Simulation summary

Calculations on SbTe2 in C2/m (no spin) with r2SCAN+rVV10 yield an E_form of -0.04 eV per atom.
With r2SCAN+rVV10, we obtain for Hg2ZnO3 in Pc a mass density of 9.81 g/cm3, a formation energy ΔEcp relative to the most competing phases of 25 meV per atom and a crystal binding energy relative to isolated atoms of 2.78 eV per atom.